Computed values

compound & symmetry & case & theory & remark & result \\
\hline
hydroxyl-covered monoclinic ZrO2(-111) with a bridging OH density of 4.5 × 10¹⁴ cm⁻² & - & Cl atom (in Cl3Si; bonded to Si, and to Zr of the surface; one of 2 alike) of the adsorbed product of the step O-H* + SiCl4 → O-SiCl3* + HCl, at a coverage of 0.75/nm² & r2SCAN ΔSCF on r2SCAN+rVV10 geometries & not checked against measurements; the product may have lower forms & Cl 2p3/2 core-level shift (CLS) from the line of Cl bound to Si in gas-phase SiCl4 -1.65 eV; initial-state contribution to the Cl 2p3/2 core-level shift relative to Cl bonded to Si in gas-phase SiCl4 -0.33 eV; final-state contribution to the Cl 2p3/2 core-level shift relative to Cl bonded to Si in gas-phase SiCl4 -1.32 eV \\
polar orthorhombic (Pca21) HfO2 with Ni on 6.25% of the cation sites and compensating vacancies on 3.12% of the O sites & - & stress-free, one quasi-random Hf30Ni2O62 cell, uniform polarization reversal with oxygen crossing the cation planes, through Pbcm & r2SCAN+rVV10 & not checked against measurements & transition-state energy for polarization switching, relative to the initial polar state 177.0 meV per formula unit; total energy change on polarization reversal with the dopant configuration frozen 25.9 meV per formula unit; P_sp (half the switching charge along c) 69.6 μC/cm² \\
diamond cubic Si & Fd-3m & interstitial Fe next to interstitial H, charge +1, spin 1, about Cs symmetry, nucleus: Si with 1 H at 1.72 Å, 1 Fe at 2.30 Å and 4 Si at 2.35 to 2.55 Å, 2.3 Å from the atom with the most spin & PBEsol on HSE06 geometries & the isotropic part lacks core polarization & ²⁹Si Fermi contact term 17.3 MHz; b(²⁹Si) (A∥ = a + 2b) -2.42 MHz \\
Al7BN8 & Cm, #8 & indium incorporated on the boron sublattice, alloy with ordered site occupancies & HSE06 & - & nearest-neighbour distance d_NN of In (neighbour: N), charge 0 2.11 Å; distance of the In atom from the lattice site, charge 0 0.08 Å; nearest-neighbour distance d_NN of In (neighbour: N), charge -2 2.20 Å; distance of the In atom from the lattice site, charge -2 0.23 Å \\
adsorbed cyclo-CH2CH2CH2CHCH on the (111) surface of copper & - & - & rev-vdW-DF2 & - & r_max(C–C), adsorbate-internal bonds 1.54 Å \\
B segregated to the Ir(111)/Ru(0001) coherent interface & - & area per solute 0.77 nm², surface cell ratio 1:1, relative rotation 0°, residual Ru strain 0.5% / 0.5% & RPBE & not checked against measurements; an idealized interface, with no sites tried inside the Ru & minimum segregation energy over all sites, relative to an interstitial site in bulk Ir (negative if bound) -0.21 eV \\
Ru(CH2C(CH)CH2)(CO)3 adsorbed on the Ru(0001) surface & - & - & rev-vdW-DF2 & a ligand is bound by another atom than usual & longest C-O bond length in the adsorbate 1.25 Å; length of the Ru–O bond in the adsorbed state 2.29 Å \\
wurtzite-type Al0.67Sc0.33N doped with titanium on 2.08% of the cation sites and carbon on 2.08% of the anion sites & - & zero pressure, one Al31Sc16TiCN47 SQS & HSE06 on r2SCAN+rVV10 geometries & this method missed its lab check & computed band gap E_g (counting any defect levels) 3.9 eV \\
the gas-phase dissociative electron attachment e⁻ + ZrF3(NMe2) → ZrF2(NMe2)⁻ + F & - & - & ωB97M-V//ωB97X-D3(BJ) & not checked against measurements & thermochemical onset at 0 K 6.09 eV \\
O substituting for N at the 180° domain wall on (21-30) in wurtzite GaN & - & array of kinks spaced 2.5 cells apart on an IDB*, wall moves as the kinks move, defect of charge +1, wall area 87 Å²/defect & r2SCAN on r2SCAN+rVV10 geometries & not checked against measurements & clean-wall barrier for an equal wall area 1.135 eV \\
Hf2Al & I4/mcm, #140 & geometry optimized at the r²SCAN level & LAK + Boltzmann transport with a constant mean free path & the same calculation in r2SCAN missed its lab check; so anisotropic that a polycrystal's value can lie far from the mean & low-field ordinary Hall constant at 295 K for a field applied along the a direction (positive if hole-like) 0.281 ×10⁻¹⁰ m³/C; low-field ordinary Hall coeff. (295 K, B ∥ c, n-type negative) 5.29 ×10⁻¹⁰ m³/C; orientation-averaged normal Hall coefficient at 295 K (low field, negative for n-type conduction) 1.95 ×10⁻¹⁰ m³/C \\
surface reaction RuCl2(CO)3* + Al* → RuCl(CO)3* + AlCl* on the Al-terminated RuAl(100) surface & - & - & r2SCAN+rVV10//rev-vdW-DF2 & the same calculation in rev-vdW-DF2 missed its lab check; a lower minimum lies just before the saddle; the top lies below the separated reactants or products & activation energy relative to the separately adsorbed reactants -0.05 eV \\
an O vacancy in amorphous Ga-Zn oxide (Ga:Zn = 5:1) & - & 174-atom sample no. 6, Fermi level at the conduction band minimum, against ½O2 & r2SCAN & a learned potential made the glass; not checked against measurements & E_f + E_m (lowest formation energy, long-range migration barrier), q = +2 4.99 eV \\
otherwise Cl-covered Ge(001) with a (2×1) reconstruction & - & reaction SiH2Cl2(g) → SiH2Cl* + Cl* (dissociative adsorption) at the two atoms of one dimer (bare Ge and bare Ge), A = 2.56 nm² per surface cell & RPBE//r2SCAN+rVV10 & not checked against measurements & E_ads of the unreacted molecule (negative = bound) 0.05 eV; energy change on going from the separated reactants to the product -0.30 eV \\
polar o-HfO2 with 12.5% of the cations replaced by La and 3.12% of the O sites left vacant as compensation & - & (001) growth plane, 0% biaxial strain, disorder represented by a single quasi-random Hf28La4O62 supercell & r2SCAN+rVV10 & - & mean Born dynamical charge of La 4.25 e; mean Born dynamical charge of Hf 5.16 e; mean Born dynamical charge of O -2.60 e \\
Si0.5Ge0.5(100) (2×1) reconstruction with one Cl on each atom of the dimers & - & etch step (*Si)2GeCl2 + H(g) → (*Si)GeHCl2 + *Si• (H• breaking the Ge-Si back bond, from the Ge side; once the site has reacted with 1 Cl2), four-coordinate germanium site, initial bond distances 2.14 and 2.24 Å to chlorine, 2.37 and 2.46 Å to silicon, 1.22 nm² cell & RPBE//r2SCAN+rVV10 & not checked against measurements; includes the strain of a crowded layer; one random arrangement of the alloy & energy change from the separated reactants to the product -1.81 eV; reaction energy ΔE = E(product) − E(separated reactants), most favorable site found -1.99 eV \\
HF-induced splitting of Si(OH)3-N(CH3)2 (SiCN model cluster) at its Si–N bond under aqueous conditions & - & 3 extra explicit H2O, [etchant] = 1 M, associative pathway & r2SCAN-D4/SMD//B3LYP-D4 & this method missed its lab check & free energy of the pre-reaction complex with respect to the isolated reactants at 25 °C -27.5 kJ/mol; activation free energy from the separated reactants to the first transition state (Si–F bond formation) at 25 °C -13.7 kJ/mol; relative Gibbs energy of the intermediate adduct (25 °C, separated reactants taken as zero) -55.7 kJ/mol; ΔG(TS2, Si–N cleavage + H transfer) vs. separated reactants at 25 °C -40.4 kJ/mol; Gibbs free energy of the product complex relative to the separated reactants at 25 °C -85.3 kJ/mol \\
the aqueous cleavage of the Si-O bond of Si(OH)3-OH by water & - & 3 further explicit waters, in pure water, associative path & LC-ωPBE-D3(BJ)/SMD//B3LYP-D4 & this method missed its lab check & free energy of the pre-reaction complex with respect to the isolated reactants at 25 °C 11.9 kJ/mol; Gibbs energy change from the separated reactants to the first intermediate (adduct) at 25 °C 60.6 kJ/mol; Gibbs energy ΔG of the 2nd intermediate (addition complex) relative to the infinitely separated reactants at 25 °C 92.5 kJ/mol; free energy of adduct intermediate IM3 with respect to the isolated reactants at 25 °C 61.6 kJ/mol; free energy of the Si–O bond-breaking transition state TS4 relative to the isolated reactants at 25 °C 62.8 kJ/mol; Gibbs free energy of the product complex relative to the separated reactants at 25 °C 12.8 kJ/mol \\
SiGe (F-43m) with In on 3.7% of the Si sites (8.7×10²⁰ cm⁻³) & - & ordered alloy, periodic array of neutral dopants, at the undoped r2SCAN lattice, no spin-orbit coupling & LAK on r2SCAN geometries & the same calculation in HSE06 missed its lab check & computed change in E_g with doping (host-like valence edge to host-like conduction edge) -0.225 eV \\
F-adsorbed monolayer MoS2 at a coverage of 2.9 F nm⁻² & - & surface area of 1.40 nm² per cell & r2SCAN+rVV10 & a rebuilt layer, which a real surface needn't reach; its electronic state is in doubt & initial mean Bader charge of surface Mo later bonded to 1 added F 1.33 e; Q_Bader (mean, after modification) of surface Mo bonded to 1 added F 1.51 e; pre-modification average Mo–S back-bond distance (bonds that remain unbroken) at surface Mo sites that bind 1 added F 2.403 Å; final mean length of surviving Mo–S back bonds at surface Mo coordinated by 1 added F 2.387 Å \\
wurtzite-type Al0.67Sc0.33N doped with zinc on 8.33% of the cation sites and oxygen on 8.33% of the anion sites & - & zero pressure, one Al28Sc16Zn4N44O4 SQS & r2SCAN+rVV10 & - & Bader charge of Al (average) 2.50 e; Bader charge of Sc (average) 1.90 e; Bader charge of Zn (average) 1.09 e; Bader charge of N (average) -2.25 e; Bader charge of O (average) -1.46 e \\
hydroxyl-terminated α-Al2O3(0001), 15.3 bridging OH per nm² & - & reaction O-H* + AlMe2(OiPr) → O-AlMe(OiPr)* + CH4 (first ligand exchange), A = 1.37 nm² per surface cell & transition-state theory on RPBE//r2SCAN+rVV10 & r2SCAN+rVV10 missed its lab check on barriers & common logarithm of the rate constant in s⁻¹ for the adsorbed reactant to cross the barrier at 100 °C 2.4; common logarithm of the rate constant in s⁻¹ for the adsorbed reactant to cross the barrier at 200 °C 4.5; common logarithm of the rate constant in s⁻¹ for the adsorbed reactant to cross the barrier at 300 °C 5.9; common logarithm of the rate constant in s⁻¹ for the adsorbed reactant to cross the barrier at 400 °C 6.8 \\
gas-phase electron-impact dissociative ionization e + CHCl2Br → CCl2Br⁺ + H + 2e & - & - & CCSD(T)//ωB97X-D3(BJ) & - & thermochemical onset at 0 K 11.95 eV \\
HfZrO4 & Pc, #7 & silver incorporated on the hafnium sublattice, polar orthorhombic phase, Hf and Zr in alternate (001) planes, charge -3, atom: O with 2 Zr at 2.09 to 2.11 Å, 1 Hf at 2.15 Å and 1 Ag at 2.32 Å, 2.3 Å from the defect & HSE06 ΔSCF on r2SCAN geometries & such values missed their lab check & O 1s BE shift referenced to the same crystallographic site in the pristine host -1.06 eV; ΔE_B(O 1s) relative to the perfect-crystal O site average -0.83 eV \\
amorphous In-Ga-O with In:Ga = 3:1 & - & Ga atom (bonded to 5 O; 3.90 Å from the defect) at an O vacancy holding one H (charge -1; as H on metal; the missing O was bonded to 1 In and 2 Ga; nearest metals Ga at 1.7 Å, Ga at 1.9 Å, In at 2.0 Å, In at 3.2 Å and Ga at 3.2 Å) & r2SCAN & such values missed their lab check; a learned potential made the glass; it may ionize in a larger cell; metals trap two of the electrons, and in HSE06 such forms are almost never as stable as charge +1 & ⁷¹Ga QCC (C_Q) 9.0 MHz; electric-field-gradient (EFG) asymmetry η 0.48 \\
gaseous As(iPr)Cl2 & - & name: dichloro(isopropyl)arsine & binary-encounter-Bethe (BEB) theory on Hartree-Fock orbitals with an ωB97M-V threshold & not checked against measurements & electron-impact ionization rate constant (Maxwellian EEDF, T_e = 2 eV) 3.5e-16 m³/s; electron-impact ionization rate constant (Maxwellian EEDF, T_e = 3 eV) 3.1e-15 m³/s; electron-impact ionization rate constant (Maxwellian EEDF, T_e = 5 eV) 2.2e-14 m³/s; electron-impact ionization rate constant (Maxwellian EEDF, T_e = 10 eV) 1.2e-13 m³/s \\
amorphous InGaZnO4 (cooled at 3 K/ps) & - & O atom (bonded to 2 In and 2 Ga; 3.98 Å from the defect) at interstitial H (charge -1; as a hydroxyl; nearest metals Ga at 2.4 Å, Ga at 2.4 Å, Zn at 2.5 Å, In at 3.1 Å and In at 3.2 Å) & HSE06 on r2SCAN geometries & such values missed their lab check; a learned potential made the glass; metals trap two of the electrons, and in HSE06 such forms are almost never as stable as charge +1; includes a lasting rearrangement of the glass & ¹⁷O NMR quadrupolar coupling parameter C_Q -2.40 MHz \\
O vacancy next to 2 substitutional N on 2 neighboring O sites, near the interface of amorphous SiO2 on amorphous InGaZnO4 & - & 1.3 Å deep in a-InGaZnO4, measured from interface 1 & HSE06 & one site in one model; the glass itself may hold the carrier; includes a wider rearrangement of the stack; an unsure charge correction; this method missed its lab check & (+2/0) charge transition level above the a-InGaZnO4 VBM 1.91 eV \\
electron-impact production of I⁺ from gaseous BaI with neutral Ba and 2 free electrons in the final state & - & - & CCSD(T)//ωB97X-D3(BJ) & not checked against measurements; the neutral has a lower form & thermochemical onset at 0 K 13.35 eV \\
hydrolytic scission of the Si–Si bond of the silicon model cluster Si(OH)3-SiH3 in water with assistance from ethylenediamine (EDA) & - & 3 extra explicit H2O, [etchant] = 1 M, associative pathway & ωB97M-V/SMD//B3LYP-D4 & this method missed its lab check & Gibbs energy of activation at 25 °C taken as the largest increase from the reactants or any preceding minimum 51.3 kJ/mol; log₁₀(k_TST/s⁻¹) per bond (25 °C, [etchant] = 1 M) 3.8; log10 of the bimolecular Eyring rate constant per bond (L mol⁻¹ s⁻¹, 25 °C, dilute limit) 4.2 \\
diamond (100) surface, initially bare with (2×1) symmetric dimers, with 15.8 × 10¹⁴ H atoms/cm² adsorbed & - & surface area of 1.01 nm² per cell & rev-vdW-DF2//r2SCAN+rVV10 & r2SCAN+rVV10 missed its lab check on level shifts; r2SCAN+rVV10's magnetism here may be an artefact & change in vacuum level on surface modification, aligned to the potential in the slab interior -2.64 eV \\
Nb3Au2 & I4/mmm, #139 & geometry optimized at the r²SCAN level & r2SCAN + SOC & - & ⟨v_F⟩ 4.33 ×10⁵ m/s \\